DFT results

| Formula | Space group | Method | Result |
|---|---|---|---|
| intermetallic Ca2PtGa3 | Cm | r²SCAN | shear modulus G 36.2 GPa; elastic modulus 92.1 GPa; Poisson ratio (ν) 0.27; theoretical density 6.52 g/cc; bulk modulus (K) 66.6 GPa; elastic anisotropy index Aᵁ 0.50 |
| rubidium silver bismuth bromide (RbAgBiBr6) | C2 | r2SCAN+rVV10 | hole effective mass along [010] 4.1 m0; hole mass 4° off [101] 6.9 m0; m*_h (∥ [10−1]) 16 m0 |
| double perovskite LiSm2IrO6 | - | r²SCAN | separation of the two highest valence bands in the VBM spin channel 0.00 eV |
| intermetallic ZrAgSn | Pnma | r²SCAN | zirconium 4d density of states at the Fermi energy per eV per zirconium atom 0.90; silver 4d density of states at the Fermi energy per eV per silver atom 0.045; tin 5s density of states at the Fermi energy per eV per tin atom 0.009; tin 5p density of states at the Fermi energy per eV per tin atom 0.087 |
| KLiNpF6 | P-31c | r²SCAN | E above hull 86 meV per atom; E_coh 4.92 eV/atom; theoretical density 4.30 g/cc; energy of formation including the spin-orbit interaction -3.584 eV/atom |
| intermetallic NiCu | Pmmn | r²SCAN | DOS(E_F) 0.90 per eV per atom |
| BaSrPd4In2 | P-6m2 | r²SCAN | position of the reflectivity dip 440 nm; reflectivity at the dip wavelength 40 % |
| B2 MgTl | Pm-3m | r²SCAN | position of the reflectivity dip 550 nm; reflectivity at the dip wavelength 25 % |
| Cs2TeO2F4 | C2/m | r²SCAN | electric field gradient (EFG) V_zz at cesium nuclei 2.56 ×10²¹ V/m²; electric field gradient asymmetry η at the cesium nucleus 0.46; Cs NQCC (absolute value) 0.212 MHz; maximum cesium nuclear quadrupole resonance (NQR) frequency 0.044 MHz; electric field gradient (EFG) V_zz at tellurium nuclei -51.5 ×10²¹ V/m²; electric field gradient asymmetry η at the tellurium nucleus 0.02 |
| VSiF6 | R-3 | r2SCAN+U | V atomic magnetic moment μ(V) 2.31 μ_B |
| CrRuRhSi | F-43m | r²SCAN | DOS(E_F) 0.89 per eV per atom |
| MgCu2Zn2 | R-3m | r²SCAN | DOS(E_F) 0.21 per eV per atom |